First-principles data

Crystal, Space group, Case, Functional, Remark, Result, measured
Ga4As3Bi, "Pmm2, #25", pressurized to 8 GPa, GFN1-xTB (tight binding), -, volume 24 Å³/atom, -
Sn2GeSi5, Pm, -, SevenNet-l3i5 (machine-learned potential), -, Debye temperature ΘD from the average sound velocity 326.6 K, -
FeSe, F-43m, -, LDA, not the ground state, magnetic moment per atom 0.2 Bohr magnetons per atom, -
HfZrGe2O8, "P422, #89", "(001) plane strained biaxially by +2.4%, remaining dimensions unchanged", GGA-PBEsol, -, nearest-neighbor distance averaged over all atoms 1.878 angstrom; minimum first-shell coordination distance d_min of Ge 1.808 angstrom; longest Ge bond length in the first coordination shell 1.808 angstrom, -
Ga2TeSe, "R3m, #160", biaxially strained by +2% in the (0001) plane, PBE+D3(BJ), -, "elastic strain energy 5.570 meV atom⁻¹; average in-plane normal stress (+ tensile, − compressive) 1.659 GPa", -
TiAlAs, "Fdd2, #43", biaxially strained by +1.2% in the (001) plane, r²SCAN, -, "electronic DOS in a window of about ±0.2 eV centered on the Fermi energy 0.329 states/eV per atom; elastic strain energy 4.376 meV atom⁻¹; average in-plane normal stress (+ tensile, − compressive) 3.872 GPa", -
Li2Co3CuB, Fd-3m, -, GGA-PBE, -, volume 10 Å³/atom, -
tetragonal zirconium(IV) oxide, -, -, GGA-PBEsol, -, GH 74.37 GPa; E_VRH 197.2 GPa; elastic tensor component C11 370.7 GPa; elastic tensor component C12 224.1 GPa; elastic tensor component C13 64.62 GPa, "Young's modulus = 205 GPa (298 K, partially stabilised with 3 mol% Y2O3); ZrO2 (monoclinic, P21/c): shear modulus = 96.5 GPa"
ilmenite-type MnGeO3, R-3, -, HSE, -, calculated bandgap 3.5 eV, -
beta-NiZn, "Pm-3m, #221", "-3.6% strain along [001], no Poisson relaxation", GGA-PBEsol, doubtful, elastic strain energy 9.070 meV atom⁻¹, -
InVC2, "R3m, #160", -, GGA-PBEsol, -, ΔHf 0.7 eV/atom, -
CsSnBrI2 perovskite, P4/mmm, +1.5% biaxial strain in the (001) plane, GW (G0W0@LDA), -, calculated bandgap 1.0 eV, unstrained CsSnBrI2 (phase not stated): optical gap = 1.37 eV (Tauc plot)
InB2N3, "Cm, #8", "[100], [010] shear strain component = +4.5%", GGA-PBE, -, calculated min. direct gap 2.519 eV, -
TiSSe, -, 2D form, GGA-PBEsol, -, electronic DOS in a window of about ±0.2 eV centered on the Fermi energy 0.269 states/eV per atom; average in-plane Young's modulus of the sheet 65.24 N/m, -
CaZnCl4, -, 2D form, GGA-PBE, -, IP 7.9 eV, -
ScInGa2O6, "R3, #146", -, HSEsol, -, calculated min. direct gap 4.168 eV, -
fcc elemental lead, -, -, GGA-PBEsol, -, elastic tensor component C44 19.40 GPa, "C44 = 14.9 GPa (fcc, single crystal, 298 K)"
Mo2SSe3, -, 2D form, LAK, doubtful, IP 5.4 eV, -
B2NP, "P-4m2, #115", -, GFN1-xTB (tight binding), without LO-TO splitting, top zone-centre optical mode 909 cm^-1, -
SnSiO4, C2, -, HSE, -, calculated min. direct gap 4.907 eV, -
TeMoO6, Pmm2, -, GGA-PBE, -, longest Te bond length in the first coordination shell 1.946 angstrom, -
Cu3Au-type Ni3Mn, -, biaxially strained by +1% in the (111) plane, WC, -, magnetic moment per atom 1.2 Bohr magnetons per atom, "unstrained Ni3Mn (Cu3Au type, Pm-3m): saturation moment per atom = 1.1 μB (0 K, ordered)"
InLiO, P4/mmm, +1.5% biaxial strain in the (110) plane, LDA, -, electronic DOS in a window of about ±0.2 eV centered on the Fermi energy 0.158 states/eV per atom, -
Ni5Ge2Al3, "P4/mmm, #123", -, PET-OMat-S (machine-learned potential), -, GH 26.45 GPa; E_VRH 74.76 GPa; elastic tensor component C11 176.5 GPa; elastic tensor component C12 132.4 GPa; elastic tensor component C13 127.3 GPa; elastic tensor component C33 168.1 GPa, -